Task: estimate the r2SCAN result for ZrSc₃Na₃S₈ (R-3m).
Answer: energy above hull 0.0 meV/atom, cohesive energy 4.95 eV/atom and density 2.85 g/cm³